Simulation summary

[HSE06 defect energies in mass action] Nb-doped WSe2 (10^20.3 cm⁻³) grown at 1100 °C with an anion share of 0.8: log10 of the free hole concentration p in cm⁻³ = 20.30, supersaturation expressed as a chemical potential difference = -0.361 eV
[r2SCAN+rVV10] β-GaSe (P6_3/mmc, hexagonal), V_Se[0], Se-rich: defect formation enthalpy ΔH_f = 3.19 eV
[r2SCAN] Ga3Co20B6 (Fm-3m, cubic): net magnetic moment μ = 0.82 Bohr magnetons per atom
[HSE (33% exact exchange) defect energies in mass action] Zn-doped GaAs (10^18.4 cm⁻³) grown at 400 °C with an anion share of 0.6: log10 of the free hole concentration p in cm⁻³ = 18.40, common logarithm of the solubility per cubic centimeter = 18.95, supersaturation expressed as a chemical potential difference = -0.149 eV
[PBE] Y5In3 (P63/mcm): theoretical density = 5.56 g/cm³, E_hull (compound itself excluded from the hull) = 19 meV per atom, atomisation energy per atom = 3.91 eV/atom, total DOS at the Fermi energy = 1.39 per eV per atom
[VASP (mBJ)] AlSb layer with thickness d = 1.4 µm and doping N = 3·10¹⁶ cm⁻³: voltage at breakdown = 27.8 V, electron ionization threshold energy = 2.58 eV, electron drift velocity v_n at electrical breakdown = 0.597 10⁷ cm/s
[r2SCAN] Lu2NiIr (Fm-3m), (111) surface, no spin: WF = 3.26 eV
[r2SCAN] ScLuLa2O6 (R3, rhombohedral), (11-20) surface plane: surface formation energy = 1.12 J/m²